Tricarbonyl(1,3-cyclohexadiene)ruthenium adsorbed on a full inhibitor layer of bis(dimethylamino)dimethylsilane (bound by SiMe2(NMe2)2 → SiC4H12N* + C2H6N*; 1.1 per nm²) on clean TiN(100) (1.78 nm² supercell) was studied in rev-vdW-DF2//r2SCAN+rVV10 (remark: not checked against measurements), where its molecular adsorption energy, E(surface + molecule) − E(surface) − E(molecule) equals -0.43 eV. Bis(cyclopentadienyl)dimethylhafnium adsorbed on a full inhibitor layer of butanal (bound by butanal → C4H8O*; 0.9 per nm²) on a-Si3N4 with 4.3 NH2/nm² and 4.3 NH/nm² (1.16 nm² supercell) was studied in rev-vdW-DF2//r2SCAN+rVV10 (remark: not checked against measurements; one patch of a glass that a learned potential made; the slab has a lower form), where its molecular adsorption energy, E(surface + molecule) − E(surface) − E(molecule) equals -0.77 eV. Methoxo(methyl)bis(methylcyclopentadienyl)hafnium adsorbed on a full inhibitor layer of 3-hexyne (bound by hexyne → C6H9* + ½ H2; 3.2 per nm²) on clean Ru(0001) surface (1.57 nm² supercell) was studied in optB88-vdW//r2SCAN+rVV10 (remark: not checked against measurements), where its molecular adsorption energy, E(surface + molecule) − E(surface) − E(molecule) equals -0.93 eV. H2 adsorbed on OH-terminated a-Al2O3 (7.2 groups/nm²) following O–H* + Mo[NC(CH3)3]2[N(CH3)2]2(g) → O–Mo[NC(CH3)3]2[N(CH3)2]* + HN(CH3)2(g) (2.22 nm² supercell) was studied in r2SCAN+rVV10 (remark: not checked against measurements; one patch of a glass that a learned potential made; the precursor's own reaction is doubtful; the slab has a lower form), where its molecular adsorption energy, E(surface + molecule) − E(surface) − E(molecule) equals -0.08 eV. MoOCl4 adsorbed on amorphous Ta2O5 with 4.7×10¹⁴ OH/cm² (1.27 nm² supercell) was studied in rev-vdW-DF2//r2SCAN+rVV10 (remark: not checked against measurements; includes a surface proton's move; one patch of a glass that a learned potential made; the slab has a lower form), where its molecular adsorption energy, E(surface + molecule) − E(surface) − E(molecule) equals -1.46 eV. Tetrakis(dimethylamido)hafnium adsorbed on a full inhibitor layer of bis(dimethylamino)dimethylsilane (bound by SiMe2(NMe2)2 + H* → SiC4H12N* + C2H7N; 2.3 per nm²) on hydroxylated monoclinic ZrO2(-111), with 4.5 bridging OH per nm² (1.33 nm² cell) was studied in r2SCAN+rVV10 (remark: not checked against measurements; the reference layer relaxed to a lower form), where its molecular adsorption energy, E(surface + molecule) − E(surface) − E(molecule) equals -0.57 eV. Hf(NO3)4 adsorbed on a full inhibitor layer of bis(dimethylamino)dimethylsilane (bound by SiMe2(NMe2)2 → SiC4H12N* + C2H6N*; 1.3 per nm²) on clean W(110) surface (1.48 nm² supercell) was studied in r2SCAN+rVV10 (remark: not checked against measurements; the adsorbed precursor is ionized, so this holds only at about one per cell), where its molecular adsorption energy, E(surface + molecule) − E(surface) − E(molecule) equals -0.96 eV. Bis(ethylcyclopentadienyl)ruthenium adsorbed on a full inhibitor layer of (dimethylamino)trimethylsilane (bound by SiMe3(NMe2) + H* → SiC3H9* + C2H7N; 0.7 per nm²) on model SiOCH: methylated a-SiO2, 2.8 Si-CH3 nm⁻², 1.4 OH nm⁻² (1.45 nm² supercell) was studied in optB88-vdW//r2SCAN+rVV10 (remark: not checked against measurements; one patch of a glass that a learned potential made; the slab may have a lower form), where its molecular adsorption energy, E(surface + molecule) − E(surface) − E(molecule) equals -0.98 eV. Within rev-vdW-DF2//r2SCAN+rVV10, tetrakis(dimethylamido)hafnium adsorbed on a full inhibitor layer of bis(dimethylamino)dimethylsilane (bound by SiMe2(NMe2)2 + 2 H* → SiC4H13N* + C2H7N; 2.0 per nm²) on amorphous WO3 with 4.1 OH per nm² (a model of tungsten's native oxide) (1.46 nm² cell) (remark: not checked against measurements; one patch of a glass that a learned potential made; other bonds change too) is found to have a molecular adsorption energy, E(surface + molecule) − E(surface) − E(molecule) of -0.66 eV. Within HSE06-D3(BJ)//r2SCAN+rVV10, bis(ethylcyclopentadienyl)ruthenium adsorbed on a full inhibitor layer of aniline (bound by aniline + OH* → C6H6N* + H2O; 3.6 per nm²) on native cobalt oxide, modelled as wurtzite CoO(0001) with 5.7 bridging OH/nm² (1.40 nm² supercell) (remark: not checked against measurements) is found to have a molecular adsorption energy, E(surface + molecule) − E(surface) − E(molecule) of -0.86 eV. HfI4 adsorbed on a full inhibitor layer of acetylacetone (enol) (bound by Hacac + OH* → C5H7O2* + H2O; 3.3 per nm²), less one molecule per cell, on amorphous HfO2 with 6.7×10¹⁴ OH/cm² (1.19 nm² supercell) was studied in rev-vdW-DF2//r2SCAN+rVV10 (remark: not checked against measurements; includes a rearrangement of the surface; one patch of a glass that a learned potential made), where its molecular adsorption energy, E(surface + molecule) − E(surface) − E(molecule) equals -0.95 eV. Within optB88-vdW//r2SCAN+rVV10, MoCl5 adsorbed on a full inhibitor layer of trimethoxy(propyl)silane (bound by Si(nPr)(OMe)3 → SiC5H13O2* + CH2O* + ½ H2; 2.0 per nm²) on clean Mo(110) surface (1.54 nm² supercell) (remark: not checked against measurements; the adsorbed precursor is ionized, so this holds only at about one per cell) is found to have a molecular adsorption energy, E(surface + molecule) − E(surface) − E(molecule) of -2.07 eV. Within r2SCAN+rVV10, tricarbonyl(trimethylenemethane)ruthenium adsorbed on a full inhibitor layer of ethanol (bound by EtOH + OH* → C2H5O* + H2O; 4.1 per nm²), less one molecule per cell, on amorphous TiO2 with 4.1 OH per nm² (1.46 nm² cell) (remark: not checked against measurements; one patch of a glass that a learned potential made) is found to have a molecular adsorption energy, E(surface + molecule) − E(surface) − E(molecule) of -0.63 eV. Within rev-vdW-DF2//r2SCAN+rVV10, bis(ethylcyclopentadienyl)ruthenium adsorbed on a full inhibitor layer of ethanol (bound by EtOH → C2H5O* + ½ H2; 4.7 per nm²), less one molecule per cell, on clean Cu(111) surface (1.48 nm² supercell) (remark: not checked against measurements) is found to have a molecular adsorption energy, E(surface + molecule) − E(surface) − E(molecule) of -0.64 eV.